| Crystal | Symmetry | System | Functional | Remark | Result |
|---|---|---|---|---|---|
| PdCaSeO6 | P312, No. 149 | conduction electrons | r2SCAN + SOC | - | thermopower at 600 K for a doping level of 1e+18 cm⁻³ -802 μV K⁻¹; thermopower at 600 K for a doping level of 1e+19 cm⁻³ -603 μV K⁻¹; thermopower at 600 K for a doping level of 1e+20 cm⁻³ -405 μV K⁻¹; thermopower at 600 K for a doping level of 1e+21 cm⁻³ -210 μV K⁻¹ |
| filled skutterudite Ru4ThP12 | - | conduction electrons | r2SCAN + SOC | The undoped crystal's own electrons and holes change the coefficient by 10 μV/K or more up to 10¹⁹ per cm³ at 300 K, up to 10²⁰ at 600 K and up to 10²⁰ at 900 K, and the second set's often at heavier doping and lower temperature too. Those values, of which some even have their sign reversed, hang on the gap, and on giving electrons and holes the same relaxation time. r2SCAN usually makes a gap too narrow. HSE06 gives these bands a gap of 0.37 eV | thermopower at 600 K for a doping level of 1e+18 cm⁻³ 70 μV K⁻¹; thermopower at 600 K for a doping level of 1e+19 cm⁻³ -3 μV K⁻¹; thermopower at 600 K for a doping level of 1e+20 cm⁻³ -321 μV K⁻¹; thermopower at 600 K for a doping level of 1e+21 cm⁻³ -184 μV K⁻¹ |
| SnHgCuAgS4 | I-4, No. 82 | conduction electrons | r2SCAN + SOC | The undoped crystal's own electrons and holes change the coefficient by 10 μV/K or more up to 10¹⁸ per cm³ at 300 K, up to 10¹⁹ at 600 K and up to 10¹⁹ at 900 K, and the second set's often at heavier doping and lower temperature too. Those values hang on the gap, and on giving electrons and holes the same relaxation time. r2SCAN usually makes a gap too narrow. HSE06 gives these bands a gap of 0.72 eV | thermopower at 600 K for a doping level of 1e+18 cm⁻³ -66 μV K⁻¹; thermopower at 600 K for a doping level of 1e+19 cm⁻³ -90 μV K⁻¹ |
| strontium phosphide SrP | P-62m, No. 189 | holes | HSE06 + SOC | - | thermopower at 600 K for a doping level of 1e+18 cm⁻³ 580 μV K⁻¹; thermopower at 600 K for a doping level of 1e+19 cm⁻³ 384 μV K⁻¹; thermopower at 600 K for a doping level of 1e+20 cm⁻³ 199 μV K⁻¹; thermopower at 600 K for a doping level of 1e+21 cm⁻³ 63 μV K⁻¹ |
| calcium tin oxide CaSn2O5 | Cmcm, No. 63 | holes | HSE06 + SOC | - | thermopower at 600 K for a doping level of 1e+18 cm⁻³ 786 μV K⁻¹; thermopower at 600 K for a doping level of 1e+19 cm⁻³ 587 μV K⁻¹; thermopower at 600 K for a doping level of 1e+20 cm⁻³ 389 μV K⁻¹; thermopower at 600 K for a doping level of 1e+21 cm⁻³ 192 μV K⁻¹ |
| ferrielectric CIPS | - | holes | HSE06 + SOC | - | thermopower at 600 K for a doping level of 1e+18 cm⁻³ 765 μV K⁻¹; thermopower at 600 K for a doping level of 1e+19 cm⁻³ 567 μV K⁻¹; thermopower at 600 K for a doping level of 1e+20 cm⁻³ 369 μV K⁻¹; thermopower at 600 K for a doping level of 1e+21 cm⁻³ 174 μV K⁻¹ |
| ordered Cd0.25Zn0.75O | Pmn21, No. 31 | conduction electrons | HSE06 + SOC | - | thermopower at 600 K for a doping level of 1e+18 cm⁻³ -396 μV K⁻¹; thermopower at 600 K for a doping level of 1e+19 cm⁻³ -207 μV K⁻¹; thermopower at 600 K for a doping level of 1e+20 cm⁻³ -68 μV K⁻¹ |
| magnesium tin fluoride Mg2SnF6 | P-31m, No. 162 | holes | HSE06 + SOC | - | thermopower at 600 K for a doping level of 1e+18 cm⁻³ 700 μV K⁻¹; thermopower at 600 K for a doping level of 1e+19 cm⁻³ 502 μV K⁻¹; thermopower at 600 K for a doping level of 1e+20 cm⁻³ 308 μV K⁻¹; thermopower at 600 K for a doping level of 1e+21 cm⁻³ 144 μV K⁻¹ |
| YNaGeO4 | Pnma, No. 62 | holes | HSE06 + SOC | - | thermopower at 600 K for a doping level of 1e+18 cm⁻³ 761 μV K⁻¹; thermopower at 600 K for a doping level of 1e+19 cm⁻³ 562 μV K⁻¹; thermopower at 600 K for a doping level of 1e+20 cm⁻³ 364 μV K⁻¹; thermopower at 600 K for a doping level of 1e+21 cm⁻³ 169 μV K⁻¹ |
| cubic MoZnSr2O6 | - | conduction electrons | r2SCAN + SOC | - | thermopower at 600 K for a doping level of 1e+18 cm⁻³ -772 μV K⁻¹; thermopower at 600 K for a doping level of 1e+19 cm⁻³ -574 μV K⁻¹; thermopower at 600 K for a doping level of 1e+20 cm⁻³ -376 μV K⁻¹; thermopower at 600 K for a doping level of 1e+21 cm⁻³ -186 μV K⁻¹ |
| ordered Mg0.75Zn0.25O | Pm-3m, No. 221 | conduction electrons | HSE06 + SOC | - | thermopower at 600 K for a doping level of 1e+18 cm⁻³ -430 μV K⁻¹; thermopower at 600 K for a doping level of 1e+19 cm⁻³ -237 μV K⁻¹; thermopower at 600 K for a doping level of 1e+20 cm⁻³ -83 μV K⁻¹ |
| thallium hexafluoroarsenate (TlAsF6) | R-3, No. 148 | conduction electrons | HSE06 + SOC | - | thermopower at 600 K for a doping level of 1e+18 cm⁻³ -662 μV K⁻¹; thermopower at 600 K for a doping level of 1e+19 cm⁻³ -464 μV K⁻¹; thermopower at 600 K for a doping level of 1e+20 cm⁻³ -270 μV K⁻¹; thermopower at 600 K for a doping level of 1e+21 cm⁻³ -105 μV K⁻¹ |
| RbNaO | P4/nmm | electrons | HSE06 + SOC | - | thermopower at 600 K for a doping level of 1e+18 cm⁻³ -446 μV K⁻¹; thermopower at 600 K for a doping level of 1e+19 cm⁻³ -252 μV K⁻¹; thermopower at 600 K for a doping level of 1e+20 cm⁻³ -93 μV K⁻¹ |
| perovskite sodium magnesium hydride | - | conduction electrons | r2SCAN + SOC | - | thermopower at 600 K for a doping level of 1e+18 cm⁻³ -570 μV K⁻¹; thermopower at 600 K for a doping level of 1e+19 cm⁻³ -375 μV K⁻¹; thermopower at 600 K for a doping level of 1e+20 cm⁻³ -202 μV K⁻¹; thermopower at 600 K for a doping level of 1e+21 cm⁻³ -110 μV K⁻¹ |
| titanium nickel germanide TiNiGe | Pnma, No. 62 | holes | HSE06 + SOC | - | thermopower at 600 K for a doping level of 1e+18 cm⁻³ -24 μV K⁻¹; thermopower at 600 K for a doping level of 1e+19 cm⁻³ -23 μV K⁻¹; thermopower at 600 K for a doping level of 1e+20 cm⁻³ -11 μV K⁻¹; thermopower at 600 K for a doping level of 1e+21 cm⁻³ 61 μV K⁻¹ |
| magnesium indium gallium selenide MgInGaSe4 | I-4, No. 82 | holes | HSE06 + SOC | - | thermopower at 600 K for a doping level of 1e+18 cm⁻³ 694 μV K⁻¹; thermopower at 600 K for a doping level of 1e+19 cm⁻³ 496 μV K⁻¹; thermopower at 600 K for a doping level of 1e+20 cm⁻³ 301 μV K⁻¹; thermopower at 600 K for a doping level of 1e+21 cm⁻³ 132 μV K⁻¹ |
| rubidium lanthanum fluoride RbLaF4 | Pnma, No. 62 | conduction electrons | r2SCAN + SOC | The electrons are so heavy that they may hop rather than move in bands, which the calculation assumes | thermopower at 600 K for a doping level of 1e+18 cm⁻³ -908 μV K⁻¹; thermopower at 600 K for a doping level of 1e+19 cm⁻³ -709 μV K⁻¹; thermopower at 600 K for a doping level of 1e+20 cm⁻³ -511 μV K⁻¹; thermopower at 600 K for a doping level of 1e+21 cm⁻³ -312 μV K⁻¹ |
| ordered Mg0.5Hg0.5Se | Cm, No. 8 | conduction electrons | r2SCAN + SOC | - | thermopower at 600 K for a doping level of 1e+18 cm⁻³ -331 μV K⁻¹; thermopower at 600 K for a doping level of 1e+19 cm⁻³ -153 μV K⁻¹; thermopower at 600 K for a doping level of 1e+20 cm⁻³ -50 μV K⁻¹ |
| Au7P10I | P-31m, No. 162 | holes | HSE06 + SOC | - | thermopower at 600 K for a doping level of 1e+18 cm⁻³ 666 μV K⁻¹; thermopower at 600 K for a doping level of 1e+19 cm⁻³ 471 μV K⁻¹; thermopower at 600 K for a doping level of 1e+20 cm⁻³ 274 μV K⁻¹; thermopower at 600 K for a doping level of 1e+21 cm⁻³ 80 μV K⁻¹ |
| triclinic calcium arsenate fluoride apatite | - | conduction electrons | HSE06 + SOC | - | thermopower at 600 K for a doping level of 1e+18 cm⁻³ -488 μV K⁻¹; thermopower at 600 K for a doping level of 1e+19 cm⁻³ -292 μV K⁻¹; thermopower at 600 K for a doping level of 1e+20 cm⁻³ -120 μV K⁻¹ |
| stannite GaZn2CuSe4 | I-42m, No. 121 | holes | HSE06 + SOC | - | thermopower at 600 K for a doping level of 1e+18 cm⁻³ 614 μV K⁻¹; thermopower at 600 K for a doping level of 1e+19 cm⁻³ 417 μV K⁻¹; thermopower at 600 K for a doping level of 1e+20 cm⁻³ 234 μV K⁻¹; thermopower at 600 K for a doping level of 1e+21 cm⁻³ 104 μV K⁻¹ |
| indium tin oxide In2Sn2O7 | Fd-3m, No. 227 | conduction electrons | r2SCAN + SOC | - | thermopower at 600 K for a doping level of 1e+18 cm⁻³ -370 μV K⁻¹; thermopower at 600 K for a doping level of 1e+19 cm⁻³ -184 μV K⁻¹; thermopower at 600 K for a doping level of 1e+20 cm⁻³ -57 μV K⁻¹ |
| tarbuttite (zinc hydroxyphosphate) | - | holes | r2SCAN + SOC | - | thermopower at 600 K for a doping level of 1e+18 cm⁻³ 787 μV K⁻¹; thermopower at 600 K for a doping level of 1e+19 cm⁻³ 588 μV K⁻¹; thermopower at 600 K for a doping level of 1e+20 cm⁻³ 390 μV K⁻¹; thermopower at 600 K for a doping level of 1e+21 cm⁻³ 192 μV K⁻¹ |
| zinc gallium rhodium oxide Zn3GaRhO6 | R3m, No. 160 | conduction electrons | r2SCAN + SOC | The undoped crystal's own electrons and holes change the coefficient by 10 μV/K or more up to 10¹⁸ per cm³ at 900 K, and the second set's often at heavier doping and lower temperature too. Those values hang on the gap, and on giving electrons and holes the same relaxation time. r2SCAN usually makes a gap too narrow. HSE06 gives these bands a gap of 2.30 eV | thermopower at 600 K for a doping level of 1e+18 cm⁻³ -445 μV K⁻¹; thermopower at 600 K for a doping level of 1e+19 cm⁻³ -252 μV K⁻¹; thermopower at 600 K for a doping level of 1e+20 cm⁻³ -92 μV K⁻¹ |